First-principles data

| crystal | symmetry | functional | effective density of valence states at 300 K [per cm³] | distance to the next valence band of its spin [eV] | distance to the valence top of the other spin [eV] |
|---|---|---|---|---|---|
| Mg3AgK4F12 | Im-3m | r²SCAN | 9.8e+20 | 1.29 | 0.39 |